| compound | case | functional | remark | result |
|---|---|---|---|---|
| amorphous SiO2 with 4.1 OH per nm² | band of the N-C stretch of CH3 bonded to N (mixed with the C-C stretch of CH3 bonded to C; 2 modes per cell) at the reacting site after the step O-H* + O-Hf(NEtMe)3* → (O)2Hf(NEtMe)2* + HNEtMe (earlier: Hf(NEtMe)4 binds at O-H and loses NEtMe as HNEtMe), 1.5 nm² cell | r²SCAN+rVV10 | one small patch, and a learned potential made the glass; the product may have lower forms | mean length of the bonds involved in the stretch 1.456 Å; k_∥ (Cartesian, interatomic, along the bond) 19.5 eV/Å²; contribution of the assigned motion to the band 24 % |
| Si(100)-(2×1) surface made up of H–Si–Si–OH dimers with all OH groups on one side of the row | band of the Si-H stretch of SiH bonded to three Si (2 modes per cell) at the reacting site before the step O-H* + MoO2Cl2 → O-MoO2Cl* + HCl, simulation cell of 1.2 nm² | r²SCAN+rVV10 | - | mean length of the bonds involved in the stretch 1.494 Å; k_∥ (Cartesian, interatomic, along the bond) 15.9 eV/Å² |